ordered AgPtAl0.5Ga0.5 [#6]
functional: WC
remark: doubtful: it includes the strain energy of another functional's geometry
formation energy: -0.40 eV per atom

Au2Sn3 [R-3c], (10-10) surface, 8.4 Å film
functional: r²SCAN
work function: 4.23 eV

In4Ga3As2Sb5 [P1], neutral Sb-on-Ga antisite (next to 3 As and 3 Sb), 28-atom cell
functional: PBEsol
density of states within about 0.4 eV of the Fermi level: 0.499 states/eV per atom

(110) PdPt2 surface [#139], slab thickness = 3.9 Å
functional: MS-B86bl
work function: 5.44 eV